- SnGe7 (P3m1), neutral Sn vacancy, 32-atom cell, Sn-rich: GGA-PBEsol (remark: doubtful) formation energy 1.74 eV
- Mg3CdZn2Se6 (P3m1): r2SCAN meta-GGA theoretical widest gap near the Fermi level 1.853 eV, theoretical gap between filled and empty levels 1.853 eV
- rock-salt CdO, F incorporated on the O sublattice, 1-in-16 replacement: vdW-DF-C09 density of states within about 0.4 eV of the Fermi level 0.037 states/eV per atom
- ordered CrBr1.5Cl1.5, isolated sheet: PBE+rVV10L+U (remark: doubtful) electron affinity 4.56 eV
- AgInTe2(11-20) slab (R-3m, no. 166), thickness t = 4.2 Å: r2SCAN meta-GGA theoretical smallest direct gap 2.112 eV; vs expt.: bulk AgInTe2 (I-42d): smallest direct gap 1.12 eV (300 K, absorption)
- ordered In0.5Ga0.5As0.5P0.5(010) slab (Pmc2_1, no. 26), thickness t = 7.2 Å: AM05 (remark: doubtful: it includes the strain energy of another functional's geometry) surface energy 0.51 J/m2
- In3P2As (Cm, no. 8): PET-MAD-S 1.6+D3(BJ) (machine-learned potential) shear modulus (Hill average) 28.65 GPa, Young's modulus (Hill average) 74.76 GPa, Poisson's ratio (Hill average) 0.305, Vickers hardness (empirical estimate) 4.326 GPa, longitudinal speed of sound in a polycrystal 4.482 km/s, transverse speed of sound in a polycrystal 2.375 km/s
- ordered Sc0.5Al0.5N (C2/m, no. 12): GGA-PBE lattice constant a 13.46 Å, lattice constant b 3.033 Å, lattice constant c 6.043 Å, density 4.142 g/cm³, mean distance to the nearest neighbour 2.097 Å, β of the conventional cell 103.0 °